Computed values

the gas-phase reaction SiCl2(CH3)2 → SiClCH3 + CH3Cl; CCSD(T)//PBE0-D3(BJ) (remark: not checked against measurements); ΔH_298K of reaction 365.2 kJ mol⁻¹
the gas-phase reaction Al(CH2CHCH2)Cl2 → Al(CH2CHCH)Cl + HCl; r2SCAN-D4//PBE0-D3(BJ) (remark: not checked against measurements); ΔH_298K of reaction 249.6 kJ mol⁻¹
gas-phase reaction Cd(OiPr)2 → Cd(OH)(OiPr) + propene; ωB97M-V//PBE0-D3(BJ) (remark: not checked against measurements); ΔH_298K for the reaction 60.0 kJ mol⁻¹; ΔG$_{rxn}$ at 298 K and 1 bar 3 kJ mol⁻¹; ΔG$_{rxn}$ at 500 K and 1 bar -38 kJ mol⁻¹; ΔG$_{rxn}$ at 700 K and 1 bar -79 kJ mol⁻¹
gas-phase reaction Ga(nBu)Cl2 → GaHCl2 + C4H8, C4H8: 1-butene; ωB97M(2)//PBE0-D3(BJ) (remark: not checked against measurements); ΔH_298K for the reaction 123.0 kJ mol⁻¹
the gas-phase reaction Al(Me-amd)(CH3)2 → AlH(CH3)2 + CH3NC(CH3)NCH2, Me-amd: N,N'-dimethylacetamidinate; CCSD(T)//PBE0-D3(BJ) (remark: the same calculation in ωB97M-V missed its lab check); ΔH_298K of reaction 310.8 kJ mol⁻¹
gas-phase reaction Sn(NEtMe)4 + HF → SnF(NEtMe)3 + HNEtMe; PBE0-D3(BJ) (remark: not checked against measurements); ΔH_298K for the reaction -71.5 kJ mol⁻¹; molar reaction entropy Δ_rS_m at 298 K and 1 bar 47 J/(mol K)
gas-phase reaction SbH2(NHMe) → SbH3 + HN=CH2; r2SCAN-D4//PBE0-D3(BJ) (remark: not checked against measurements); ΔH_298K for the reaction 91.2 kJ mol⁻¹
gas-phase reaction MgBr2 + NH3 → MgBr(NH2) + HBr; CCSD(T)//PBE0-D3(BJ) (remark: not checked against measurements); ΔH_298K for the reaction 134.2 kJ mol⁻¹
gas-phase reaction PH2(NEt2) → PH2(NHEt) + C2H4; ωB97M(2)//PBE0-D3(BJ) (remark: not checked against measurements); ΔH_298K for the reaction 75.2 kJ mol⁻¹
gas-phase reaction Al(CH3CH(CH2)CH3)3 → AlH(CH3CH(CH2)CH3)2 + CH3C(CH2)CH3; r2SCAN+rVV10//PBE0-D3(BJ) (remark: the same calculation in ωB97M-V missed its lab check); ΔH_298K of reaction 109.2 kJ mol⁻¹
gas-phase reaction SiF(CH3)3 → SiF(CH2)(CH3) + CH4; ωB97M(2)//PBE0-D3(BJ) (remark: not checked against measurements); ΔH_298K of reaction 238.2 kJ mol⁻¹
gas-phase reaction In(NEtMe)3 → In(NHMe)(NEtMe)2 + C2H4; ωB97M(2)//PBE0-D3(BJ) (remark: not checked against measurements); ΔH_298K for the reaction 81.5 kJ mol⁻¹
gas-phase reaction Rh(acac)(cod) → Rh(acac) + cod, acac: acetylacetonate, cod: 1,5-cyclooctadiene; r2SCAN-D4//PBE0-D3(BJ) (remark: not checked against measurements; a ground state's spin is unsure); ΔH_298K of reaction 398.7 kJ mol⁻¹
gas-phase reaction TiCp(OMe)3 → TiCpH(OMe)2 + HCHO; PBE0-D3(BJ) (remark: not checked against measurements); ΔH_298K for the reaction 217.2 kJ mol⁻¹; molar reaction entropy Δ_rS_m at 298 K and 1 bar 147 J/(mol K)
gas-phase reaction WCl5 + cyclo[OSiH2OSiH2OSiH2] → W(OSiH2OSiH2OSiH2Cl)Cl4, second reactant: a molecular model of a siloxane ring of three Si; surface modeled: silica; r2SCAN-D4//ωB97X-D3(BJ) (remark: not checked against measurements; the new group bends back onto the metal, which a surface may not allow; strong spin-orbit coupling is left out; the bond is only partly broken in the product); 298 K reaction enthalpy -53.5 kJ mol⁻¹
gas-phase abstraction Pt(CH3)2(cod) + H → Pt(CH2)(CH3)(cod) + H2, cod: 1,5-cyclooctadiene; r2SCAN-D4//ωB97X-D3(BJ) (remark: the same calculation in ωB97M-V missed its lab check on transition metals' reaction enthalpies); 298 K reaction enthalpy -45.0 kJ mol⁻¹